DFT results

formula	symmetry	system	functional	average nearest-neighbor distance [angstrom]	film thickness measured between the outermost atomic centers [angstrom]	shortest nearest-neighbor distance [angstrom]
monoclinic Bi4PO4Cl (010) surface	C2/m, #12	5.8 Å thick layer	GGA-PBE	2.316	4.093	2.126
face-centered cubic Co (001) surface	-	19.4 Å thick layer	GGA-PBE	2.467	17.50	2.437
LiRuIn2	Fm-3m	(110) surface, 4.5 Å film	GGA-PBEsol	2.711	2.616	2.650
orthorhombic TiCoCu2 (110) surface	Pmmm, #47	8.7 Å thick layer	GGA-PBE	2.410	6.731	2.367